MACE-MPA-0 (machine-learned potential) gives Bi₂Mg₂Ba (space group P-3m1) (constrained to the BaMg₂Sb₂ lattice) an elastic tensor component C44 of 28.50 GPa, a VRH Poisson's ratio of 0.290, a polycrystalline longitudinal elastic wave velocity vl of 3.504 km s⁻¹, a transverse sound velocity vt of the polycrystalline aggregate of 1.906 km s⁻¹ and a θD from elastic constants of 198.0 K. PET-OMat-S (machine-learned potential) predicts that BAl₂As₂Sb (space group P3m1) (remark: without LO-TO splitting) has a maximum zone-center phonon frequency (no LO-TO splitting) of 552 cm^-1. PET-MAD-S 1.6 (machine-learned potential) predicts that Fe₂YSi₂ (space group I4/mmm) has a G_Hill of 73.91 GPa, a Young's modulus (Voigt–Reuss–Hill average) of 187.1 GPa, an elastic tensor component C11 of 249.7 GPa, an elastic tensor component C12 of 80.95 GPa, an elastic tensor component C13 of 88.71 GPa and an elastic tensor component C33 of 188.6 GPa. rev-vdW-DF2 gives GeSe (germanium selenide) (space group Cmcm) a calculated density of 5.481 g cm⁻³, an avg. NN distance rNN of 2.531 angstrom, a cell length a of 4.020 angstrom, a cell parameter along the b axis of 11.28 angstrom, a c lattice constant of 4.051 angstrom and an average nearest-neighbor distance at the 5-coordinate Ge site of 2.789 angstrom. Experiment gives GeSe (Pnma) a density of 5.6 g/cm³.